DFT results

Task: estimate the HSE06 on r²SCAN geometries result for an O atom (bonded to 4 Zn; 3.52 Å from the defect) at interstitial H (charge +1; as a hydroxyl; nearest metals Zn at 2.3 Å, Ga at 2.4 Å, Zn at 2.8 Å, In at 3.0 Å and Ga at 3.1 Å) in amorphous InGaZnO4 (remark: such values missed their lab check; a learned potential made the glass; the structure isn't a minimum in HSE06; includes a lasting rearrangement of the glass).
Answer: ¹⁷O quadrupolar coupling constant C_Q 3.15 MHz